Calculated properties

Experiment gives unstrained TiN (Fm-3m) a plasma energy of 7 eV. We ran r2SCAN meta-GGA on rock-salt TiN (uniaxial strain ε = +2.4% along [111]) and found that its density of states within about 0.2 eV of the Fermi level is 0.415 states/eV per atom, its mean Fermi velocity is 7.142 10⁵ m/s, its Drude plasma energy (mean over directions) is 7.752 eV, its Drude plasma energy (in the basal plane) is 7.853 eV, its Drude plasma energy (along c) is 7.547 eV and its resistivity times mean free path, ρλ (mean over directions) is 6.054 10⁻¹⁶ Ω m².

We ran AM05 on α-Sn [Fd-3m] (-2.4% uniaxial strain along [110]) and found that its density of states within about 0.2 eV of the Fermi level is 0.067 states/eV per atom, its energy relative to the unstrained cell is 3.327 meV/atom and its uniaxial stress, positive in tension is -1.319 GPa.

We ran GGA-PBE on intermetallic Ir2RhAg [P3m1, #156] and found that its density of states within about 0.2 eV of the Fermi level is 1.028 states/eV per atom and its mean Fermi velocity is 4.314 10⁵ m/s.

We ran GGA-PBEsol on C15 Laves phase BaRh2 (using the SrRh2 cell parameters) and found that its density of states within about 0.2 eV of the Fermi level is 1.242 states/eV per atom.

We ran GGA-PBEsol on BaAg2As2 (barium silver arsenide) [I4/mmm, #139] and found that its density of states within about 0.2 eV of the Fermi level is 0.396 states/eV per atom, its Drude plasma energy (mean over directions) is 3.058 eV, its Drude plasma energy (in the basal plane) is 2.813 eV, its Drude plasma energy (along c) is 3.497 eV, its resistivity times mean free path, ρλ (mean over directions) is 25.14 10⁻¹⁶ Ω m² and its resistivity times mean free path, ρλ (in the basal plane) is 33.10 10⁻¹⁶ Ω m².

When intermetallic LiGa2 [Fm-3m, #225] (using the AuGa2 cell parameters) is calculated with PW91, the density of states within about 0.2 eV of the Fermi level is 0.449 states/eV per atom, the mean Fermi velocity is 10.99 10⁵ m/s, the elastic constant C11 is 21.49 GPa, the elastic constant C12 is 22.47 GPa and the elastic constant C44 is -1.97 GPa.

When intermetallic Li2AuGa [F-43m, #216] is calculated with GGA-PBEsol, the density of states within about 0.2 eV of the Fermi level is 0.294 states/eV per atom, the mean Fermi velocity is 10.44 10⁵ m/s, the shear modulus (Hill average) is 32.05 GPa, the Young's modulus (Hill average) is 83.46 GPa, the elastic constant C11 is 86.45 GPa and the elastic constant C12 is 62.05 GPa.

When HfWCN [P3m1, #156] (using the NbWCN cell parameters) is calculated with r2SCAN meta-GGA, the density of states within about 0.2 eV of the Fermi level is 0.344 states/eV per atom, the mean Fermi velocity is 3.789 10⁵ m/s, the Drude plasma energy (mean over directions) is 3.721 eV, the Drude plasma energy (in the basal plane) is 4.479 eV, the resistivity times mean free path, ρλ (mean over directions) is 15.47 10⁻¹⁶ Ω m² and the resistivity times mean free path, ρλ (in the basal plane) is 10.74 10⁻¹⁶ Ω m².

When MoZr2C2N [P3m1, #156] is calculated with r2SCAN meta-GGA, the density of states within about 0.2 eV of the Fermi level is 0.348 states/eV per atom, the shear modulus (Hill average) is 164.8 GPa, the Young's modulus (Hill average) is 408.2 GPa, the elastic constant C11 is 469.0 GPa, the elastic constant C12 is 147.1 GPa and the elastic constant C13 is 160.7 GPa.

We ran revPBE on ZrIrSi3 (zirconium iridium silicide) [I4mm, #107] and found that its density of states within about 0.2 eV of the Fermi level is 0.398 states/eV per atom.

We ran optB86b-vdW on intermetallic Li3Ga2 [R-3m, #166] and found that its density of states within about 0.2 eV of the Fermi level is 0.186 states/eV per atom.

When ε-Ti2N [P42/mnm, #136] is calculated with GGA-PBE, the density of states within about 0.2 eV of the Fermi level is 0.486 states/eV per atom.

When intermetallic AuCuIn [F-43m, #216] (using the AuAgIn cell parameters) is calculated with GGA-PBEsol, the density of states within about 0.2 eV of the Fermi level is 0.428 states/eV per atom and the mean Fermi velocity is 10.18 10⁵ m/s.

We ran WC on beta-BaZn2P2 and found that its density of states within about 0.2 eV of the Fermi level is 0.050 states/eV per atom.

We ran DFT-LDA on intermetallic TaAl [P-3m1, #164] and found that its density of states within about 0.2 eV of the Fermi level is 0.602 states/eV per atom and its mean Fermi velocity is 4.234 10⁵ m/s.

When Ta2Si [I4/mcm] (at 4 GPa) is calculated with DFT-LDA, the density of states within about 0.2 eV of the Fermi level is 0.552 states/eV per atom.

We ran r2SCAN meta-GGA on tetragonal CsO2 [I4/mmm, #139] and found that its density of states within about 0.2 eV of the Fermi level is 2.176 states/eV per atom, its mean Fermi velocity is 0.905 10⁵ m/s, its Drude plasma energy (mean over directions) is 1.761 eV, its Drude plasma energy (in the basal plane) is 1.343 eV, its Drude plasma energy (along c) is 2.385 eV and its resistivity times mean free path, ρλ (mean over directions) is 14.63 10⁻¹⁶ Ω m².

We ran DFT-LDA on fcc Ca ((001) biaxial strain, ε = -4.5%) and found that its density of states within about 0.2 eV of the Fermi level is 1.259 states/eV per atom, its mean Fermi velocity is 3.181 10⁵ m/s, its Drude plasma energy (mean over directions) is 3.250 eV, its Drude plasma energy (in the basal plane) is 3.307 eV, its Drude plasma energy (along c) is 3.133 eV and its resistivity times mean free path, ρλ (mean over directions) is 14.92 10⁻¹⁶ Ω m².

We ran r2SCAN meta-GGA on orthorhombic PtSi [Pnma] and found that its density of states within about 0.2 eV of the Fermi level is 0.226 states/eV per atom.

When Sc2BC2 [I4/mmm, #139] is calculated with r2SCAN+rVV10, the density of states within about 0.2 eV of the Fermi level is 0.347 states/eV per atom.

When Sc3YN (scandium yttrium nitride) [Pm-3m, #221] is calculated with DFT-LDA, the density of states within about 0.2 eV of the Fermi level is 1.465 states/eV per atom.

When hexagonal NiTe is calculated with r2SCAN meta-GGA, the density of states within about 0.2 eV of the Fermi level is 0.608 states/eV per atom, the mean Fermi velocity is 4.851 10⁵ m/s, the shear modulus (Hill average) is 34.37 GPa, the Young's modulus (Hill average) is 93.08 GPa, the elastic constant C11 is 168.5 GPa and the elastic constant C12 is 93.61 GPa.

We ran r2SCAN meta-GGA on MoTaCN [P3m1, #156] and found that its density of states within about 0.2 eV of the Fermi level is 0.334 states/eV per atom and its mean Fermi velocity is 3.355 10⁵ m/s.

We ran GGA-PBE on CaRu2P2 [I4/mmm] (on the lattice of LaRu2P2) and found that its density of states within about 0.2 eV of the Fermi level is 0.358 states/eV per atom.